| crystal | symmetry | method | unsigned on-site spin magnetic moment (Co, w/ SOC) [μB] | unsigned on-site spin magnetic moment (Ni, w/ SOC) [μB] | unsigned on-site spin magnetic moment (Pt, w/ SOC) [μB] | net spin magnetic moment including spin–orbit interaction [μB per formula unit] |
|---|---|---|---|---|---|---|
| tetragonal CoNi2Pt | I-4m2, #119 | DFT (r2SCAN) | 2.06 | 0.83 | 0.40 | 3.85 |